Crystal & Space group & Method & Average volume per atom [Å³/atom] \\
\hline
hexagonal Al$_4$Se$_3$S & P-6m2 & PBE+D3(BJ) & 24 \\